First-principles data

Crystal & Case & Functional & Remark & Result \\
\hline
pristine am-Al$_{2}$O$_{3}$ surface & surface Al atom (bonded to 3 O, and to C of the adsorbate; 0.2 Å below the adsorbate-free surface's top heavy atom) beside reacted GaMe3 (split into C2H6Ga (on O) and CH3 (on Al)), coverage = 0.90/nm2 & r²SCAN ΔSCF on r²SCAN+rVV10 geometries & its lab check passed, but had no case like this; one small patch, and a learned potential made the glass; other products may be lower & core-level Al 2p3/2 binding-energy shift (relative to the substrate's own line) -1.01 eV; initial-state part of the Al 2p3/2 shift (relative to the substrate's own line) -1.13 eV; final-state (screening) part of the Al 2p3/2 shift (relative to the substrate's own line) 0.12 eV \\
AlN(0001), with three F for every four top Al atoms & Al atom (bonded to 2 C and Cl, and to F of the surface) of intact adsorbed AlMe2Cl, coverage 1.00 per nm² & PBEsol ΔSCF on r²SCAN+rVV10 geometries & not checked against measurements; the slab has an unscreened polarization field; at best metastable, as a reacted form is lower; a bond of the surface opens & core-level Al 2p3/2 binding-energy shift (relative to Al bonded to 2 C and Cl in gaseous AlMe2Cl) 0.60 eV \\